According to r2SCAN, CoPtP (cobalt platinum phosphide) (space group F-43m) has a Co spin moment magnitude (with SOC) of 1.07 μ_B. At the r2SCAN+U level, LaCrIrO$_6$ (lanthanum chromium iridium oxide) (space group P-31c) shows a Cr spin moment magnitude (with SOC) of 2.21 μ_B, an Ir spin moment magnitude (with SOC) of 0.94 μ_B and an O spin moment magnitude (with SOC) of 0.16 μ_B. According to r2SCAN, NaO$_6$RhTe (space group P-31c) has a Rh spin moment magnitude (with SOC) of 0.85 μ_B and a total spin magnetic moment with spin-orbit coupling of 1.99 μB per formula unit. According to r2SCAN, Sc2MnSn2 (space group C2/m) has a Mn spin moment magnitude (with SOC) of 3.72 μ_B. According to r2SCAN, MnPdPtZn intermetallic (space group I-4m2) has a Mn spin moment magnitude (with SOC) of 4.04 μ_B. At the r2SCAN+U level, KTlPuBr$_6$ (potassium thallium plutonium bromide) (space group P-31c) shows a Pu spin moment magnitude (with SOC) of 3.83 μ_B and a total spin magnetic moment with spin-orbit coupling of 3.86 μB per formula unit. At the r2SCAN+U+rVV10 level, TlMgFeCl$_5$ (thallium magnesium iron chloride) (space group C2/c) shows a Fe spin moment magnitude (with SOC) of 3.51 μ_B. At the r2SCAN level, Cr$_3$SnS$_8$ (chromium tin sulfide) (space group R-3m) shows a Cr spin moment magnitude (with SOC) of 2.50 μ_B, a S spin moment magnitude (with SOC) of 0.20 μ_B and a total spin magnetic moment with spin-orbit coupling of 6.44 μB per formula unit. At the r2SCAN level, V$_4$WS$_8$ (vanadium tungsten sulfide) (space group P6$_3$/mmc) shows a W spin moment magnitude (with SOC) of 0.95 μ_B and a total spin magnetic moment with spin-orbit coupling of 1.97 μB per formula unit. According to r2SCAN, Rb$_3$AcPu$_2$O$_9$ (rubidium actinium plutonium oxide) (space group P-3m1) has a Pu spin moment magnitude (with SOC) of 1.87 μ_B. According to r2SCAN, Pa$_3$Pu$_2$O$_9$ (protactinium plutonium oxide) (space group I-4m2) has a Pa spin moment magnitude (with SOC) of 0.27 μ_B, a Pu spin moment magnitude (with SOC) of 4.31 μ_B and a total spin magnetic moment with spin-orbit coupling of 11.69 μB per formula unit. At the r2SCAN level, EuAu$_2$In$_4$ intermetallic (space group Pnma) shows a Eu spin moment magnitude (with SOC) of 6.82 μ_B. According to r2SCAN+U, TlNpSn2I8 (space group P2/m) has a Np spin moment magnitude (with SOC) of 3.74 μ_B and a total spin magnetic moment with spin-orbit coupling of 3.89 μB per formula unit. At the r2SCAN+rVV10 level, CsLi3Np2S6 (space group C2/m) shows a Np spin moment magnitude (with SOC) of 2.66 μ_B. According to r2SCAN+U, FrCrVF$_6$ (francium chromium vanadium fluoride) (space group Imma) has a Cr spin moment magnitude (with SOC) of 2.51 μ_B, a V spin moment magnitude (with SOC) of 2.19 μ_B and a total spin magnetic moment with spin-orbit coupling of 6.00 μB per formula unit. According to r2SCAN, TaNiRhGa intermetallic (space group I-4m2) has a Ni spin moment magnitude (with SOC) of 0.60 μ_B, a Rh spin moment magnitude (with SOC) of 0.21 μ_B and a total spin magnetic moment with spin-orbit coupling of 1.02 μB per formula unit. According to r2SCAN, Ba3PuTi2O9 (space group P-3m1) has a Pu spin moment magnitude (with SOC) of 3.31 μ_B. At the r2SCAN+U level, FeO$_{12}$P$_3$PbZr (space group R3c) shows a Fe spin moment magnitude (with SOC) of 4.03 μ_B. According to r2SCAN, SrGaPuO5 (space group C2/c) has a Pu spin moment magnitude (with SOC) of 2.53 μ_B and a total spin magnetic moment with spin-orbit coupling of 2.84 μB per formula unit. At the r2SCAN level, K$_3$IrO$_5$ (potassium iridium oxide) (space group P3$_1$21) shows an Ir spin moment magnitude (with SOC) of 0.58 μ_B. At the r2SCAN+U level, La$_2$NiPtO$_6$ (lanthanum nickel platinum oxide) (space group C2/m) shows a Ni spin moment magnitude (with SOC) of 1.66 μ_B. At the r2SCAN level, Ni5RuPt4 (space group P4/mmm) shows a Ru spin moment magnitude (with SOC) of 0.18 μ_B and a total spin magnetic moment with spin-orbit coupling of 3.38 μB per formula unit. At the r2SCAN level, UOs2 (space group P63/mmc) shows a U spin moment magnitude (with SOC) of 1.56 μ_B, an Os spin moment magnitude (with SOC) of 0.14 μ_B and a total spin magnetic moment with spin-orbit coupling of 1.53 μB per formula unit. According to r2SCAN+U, CrLi$_3$NaO$_6$Sb (space group C2) has a Cr spin moment magnitude (with SOC) of 2.44 μ_B.